LAK + Landauer transport run on Σ35 (513)[11-2] symmetric tilt grain boundary in rock-salt ZrN (remark: the same calculation in r2SCAN missed its lab check on pure metals' clean boundaries) finished: area-specific resistance = 0.765 fΩ m², mean electron reflectance = 46.3 %, areal Landauer conductance = 0.6053 ×10¹⁵ S/m²
B3LYP-D4/C-PCM run on second transition state in the aqueous cleavage of the Hf-O bond of Hf(OH)3-OZr(OH)3 (a cluster model of doped or mixed HfO2) by HF, 3 further explicit waters, etchant at 1 mol/L, a path on which the metal first binds the new group; at this point: Hf-O breaks finished: Hf–O_LG distance (LG: leaving group) = 3.317 angstrom, modulus of the imaginary frequency ωi = 105 1/cm
HSE06 ΔSCF on r²SCAN geometries run on baddeleyite (zirconia), Mg at the Zr position, charge -2, atom: Zr with 7 O at 1.98 to 2.33 Å, 3.8 Å from the defect (remark: such values missed their lab check, which had only other elements) finished: Zr 3d core-level binding energy shift from the defect-free crystal = -0.52 eV
scalar-relativistic r²SCAN run on free pair of neutral tin and tungsten atoms, lowest electronic state found, head-on collision, vs. center-of-mass energy (remark: not checked against measurements; lacks spin-orbit coupling, which matters here) finished: minimum internuclear distance at a collision energy of 1 eV = 2.052 angstrom, minimum internuclear distance at a collision energy of 3 eV = 1.947 angstrom, minimum internuclear distance at a collision energy of 10 eV = 1.761 angstrom, minimum internuclear distance at a collision energy of 30 eV = 1.531 angstrom, minimum internuclear distance at a collision energy of 100 eV = 1.245 angstrom
r²SCAN ΔSCF run on β-gallium oxide (C2/m), N in an interstitial position, charge +3, atom: Ga with 5 O at 1.89 to 2.04 Å, 4.1 Å from the defect (remark: such values missed their lab check, which had only other elements; metastable, as the same atoms form a lower defect) finished: gallium 2p core-electron binding energy minus its value at the same site in the defect-free lattice = 1.29 eV, Ga 2p BE shift referenced to the mean over Ga sites in the pristine host = 1.25 eV, Ga 2p initial-state CLS vs. the equivalent site in defect-free bulk = 1.35 eV, core-hole screening component of the gallium 2p XPS chemical shift vs. the same crystallographic site in the defect-free crystal = -0.06 eV
binary-encounter-Bethe (BEB) theory on Hartree-Fock orbitals with an ωB97M-V threshold run on gaseous YCl3(NH3), name: amminetrichloroyttrium (remark: not checked against measurements; Hartree-Fock's electronic state may differ from DFT's) finished: peak electron-impact total ionization cross section (TICS) = 16.1 Å², electron energy at the ionization cross section maximum = 71 eV
rev-vdW-DF2 run on XeF2 on Mo(110) precovered with 0.5 ML O in threefold hollow sites, (2×1) cell, coverage 0.89 per nm², reacted: split into Xe (unbound) and 2 × F (on Mo), 2 Xe-F bonds opened (remark: not checked against measurements) finished: reactive chemisorption energy, gas-phase reference (negative = exothermic) = -6.24 eV
r²SCAN+rVV10 run on α-cristobalite SiO2(101) with a single-silanol density of 4.9 nm⁻², band of the skeletal bend at C bonded to Mo and O (mixed with the skeletal bend at Mo bonded to five C and O; the 2nd highest in wavenumber of 4 such; 3 modes per cell) at the reacting site after the step Mo(CO)6 → Mo(CO)5* + CO, 1.6 nm² supercell (remark: such values missed their lab check in r2SCAN+rVV10; the product may have lower forms) finished: intensity-weighted band center in the harmonic approximation = 554 1/cm, harmonic wavenumber ν̃ of the deuterated analogue (D instead of H) = 554 1/cm